compound; symmetry; functional; largest screened d-shell local moment in the paramagnetic phase [μB]; max. instantaneous d moment [μB]
La2Cr2CSi2; No. 139; PBEsol+DMFT; 0.538; 1.968